Computed values

r2SCAN+rVV10 run on SiAlOxNy glass (Si:Al = 89:11, O:N = 35:65) (remark: a learned potential made the glass) finished: dielectric constant (electronic part) = 3.50, zero-frequency dielectric constant = 7.44